compound & symmetry & theory & remark & result \\
\hline
Rb2SeBr6 & Fm-3m & r2SCAN+rVV10 shifted to the HSE06 gap & - & absorption coefficient at 589 nm from direct transitions 0.00 per μm; ideal solar cell efficiency for a 0.5 μm thick absorber with direct absorption only 7.9 % \\
K$_{2}$NpS$_{4}$Tl & #10 & r2SCAN+rVV10 & - & conduction-band density-of-states effective mass 6.1 mₑ; effective DOS N$_{c}$ (T = 300 K) 3.8e+20 cm^-3; energy separation to the next conduction band of the same spin 0.17 eV; hole effective mass m$_{h}$* 1.4 mₑ; hole DOS mass m$_{dh}$ 2.5 mₑ; valence-band effective DOS at 300 K 1e+20 cm^-3 \\
Ba$_{6}$GePd$_{2}$ & #69 & r2SCAN+rVV10 & - & Ba 5p orbital occupancy per atom 6.0; Ba 5p-band center vs. E$_{F}$ (occupied states) -14.25 eV; Pd 4d orbital occupancy per atom 9.7; Pd 4d-band center vs. E$_{F}$ (occupied states) -2.61 eV; Ge 4s orbital occupancy per atom 1.8; Ge 4s-band center vs. E$_{F}$ (occupied states) -7.49 eV \\
C$_{15}$La$_{12}$Mn$_{5}$ & #189 & r²SCAN & - & La 5d orbital occupancy per atom 2.0; La 5d-band center vs. E$_{F}$ (occupied states) -2.83 eV; La 4f orbital occupancy per atom 0.2; La 4f-band center vs. E$_{F}$ (occupied states) -2.16 eV; Mn 3d orbital occupancy per atom 5.7; Mn 3d-band center vs. E$_{F}$ (occupied states) -2.61 eV \\
Ba2Pt6CuSi & R-3m & r²SCAN & - & DOS at the Fermi level (SOC included) 0.41 per eV per atom \\
Br$_{8}$CuTl$_{2}$U & #10 & r2SCAN+U & - & hull distance 95 meV/atom; ρ$_{calc}$ 5.00 g/cm³ \\
Fe$_{2}$O$_{4}$Tm & #12 & r2SCAN+U & - & Tm-5d N(E$_{F}$) per eV per Tm atom 0.002; Fe-3d N(E$_{F}$) per eV per Fe atom 0.42; O-2p N(E$_{F}$) per eV per O atom 0.038 \\
Au$_{2}$Mg$_{7}$Pt$_{2}$ & #44 & r²SCAN & - & N(E$_{F}$) 0.30 per eV per atom \\
LiO$_{3}$ & #44 & HSE & - & calculated energy band gap 3.2 eV \\
Al$_{5}$Hf$_{4}$Zn$_{2}$ & #10 & r²SCAN & - & ρλ product along the least favorable axis 39.5 ×10⁻¹⁶ Ω m² \\
AlSnTi$_{2}$ & #123 & r²SCAN & - & minimum aluminum–tin bond distance d$_{min}$ 2.90 Å; nearest-neighbour Ti–Ti distance 2.90 Å \\
BaGa2Te2S2 & Cccm & r2SCAN+rVV10 shifted to the HSE06 gap & - & calculated offset of the absorption onset above the band gap 0.63 eV; photon energy hν at the 10 per micron onset of direct absorption 2.86 eV; absorption coefficient at 589 nm from direct transitions 0.00 per μm; ideal solar cell efficiency for a 0.5 μm thick absorber with direct absorption only 5.7 % \\
Au$_{2}$Pt$_{2}$Sc$_{5}$ & #64 & r²SCAN & - & ⟨V$_{Bader}$⟩(Sc) 11.4 Å³; ⟨V$_{Bader}$⟩(Pt) 29.4 Å³; ⟨V$_{Bader}$⟩(Au) 32.6 Å³ \\
As$_{2}$Sn$_{2}$Sr & #166 & r2SCAN+rVV10 & - & highest zero-field quadrupole resonance frequency of the As nuclei 25.2 MHz \\
CuLa$_{2}$Pd$_{4}$Sn$_{3}$ & #115 & r²SCAN & - & ρλ product along the least favorable axis 23.9 ×10⁻¹⁶ Ω m² \\
GeSc$_{2}$Se & #166 & r²SCAN & - & C11 140 GPa; C12 46.3 GPa; C13 51.3 GPa; C33 140 GPa; C44 63.2 GPa; C14 14.3 GPa \\
Pt$_{4}$ScZn$_{3}$ & #139 & r²SCAN & - & free-carrier plasma energy without interband screening 4.50 eV; smallest principal value of unscreened ħω_p 4.37 eV; energy of the lowest-lying plasmon 12.86 eV; localized surface plasmon resonance quality factor −ε$_{1}$/ε$_{2}$ at 633 nm 0.05; percentage of solar radiation absorbed by an opaque slab 40 %; T$_{lum}$ (film thickness 10 nm) 20 % \\
Al$_{4}$Ge$_{2}$RuY$_{2}$ & #139 & r²SCAN & metallic, and in good metals electrons carry most of the heat & κ$_{el}$ at 300 K from the Wiedemann–Franz relation 20 W/(m·K); K/G 1.56; speed of sound (longitudinal) 5.85 km s⁻¹; transverse sound velocity 3.44 km s⁻¹; average speed of sound 3.81 km s⁻¹; θ$_{D}$ 424 K; minimum lattice thermal conductivity 0.99 W/(m·K) \\
V2MoO8 & Cm & r2SCAN+rVV10 shifted to the HSE06 gap & - & calculated offset of the absorption onset above the band gap 0.53 eV; photon energy hν at the 10 per micron onset of direct absorption 3.31 eV; absorption coefficient at 589 nm from direct transitions 0.00 per μm; ideal solar cell efficiency for a 0.5 μm thick absorber with direct absorption only 6.2 % \\
Zr6ZnIn & P4/mmm & r²SCAN & - & free-carrier plasma energy without interband screening 3.50 eV; energy of the lowest-lying plasmon 16.01 eV; localized surface plasmon resonance quality factor −ε$_{1}$/ε$_{2}$ at 633 nm 0.21; percentage of solar radiation absorbed by an opaque slab 37 %; T$_{lum}$ (film thickness 10 nm) 22 %; hyperbolic spectral bandwidth Δ(ħω) 0.00 eV \\
F$_{6}$GaSr & #225 & r²SCAN & - & mean atoms-in-molecules (AIM) charge on Sr 1.77 e; mean atoms-in-molecules (AIM) charge on Ga 2.23 e; mean atoms-in-molecules (AIM) charge on F -0.67 e \\
Mn$_{2}$Na$_{3}$PaTe$_{6}$ & #12 & HSE & - & calculated lowest direct bandgap 1.81 eV \\
C$_{5}$H$_{7}$N$_{11}$O$_{6}$ & #2 & r2SCAN+rVV10 & - & electron effective mass m$_{e}$* along the b direction 2.4 mₑ; conduction-band effective mass along a 7.3 mₑ \\
CoNiTa$_{4}$ & #97 & r²SCAN & - & free-carrier plasma energy without interband screening 3.67 eV; energy of the lowest-lying plasmon 20.66 eV; localized surface plasmon resonance quality factor −ε$_{1}$/ε$_{2}$ at 633 nm 0.06; percentage of solar radiation absorbed by an opaque slab 38 %; T$_{lum}$ (film thickness 10 nm) 18 %; hyperbolic spectral bandwidth Δ(ħω) 0.00 eV \\